Calculated properties

| Formula | Space group | System | Functional | Volume [Å³/atom] |
|---|---|---|---|---|
| Co$_{3}$Ge$_{2}$PtSi$_{2}$Zr$_{2}$ | No. 25 | 1:1 superlattice | MACE-MPA-0 (machine-learned potential) | 14.8 |
| Ge$_{2}$HfNi$_{2}$Si$_{2}$Zr | No. 25 | 1:1 superlattice | DFT-r2SCAN | 15.5 |
| CuTaTi | No. 129 | - | r2SCAN+SOC | 15.5 |
| AsPRu$_{3}$ | No. 156 | 1:1 superlattice | DFT-HSE06 | 14.2 |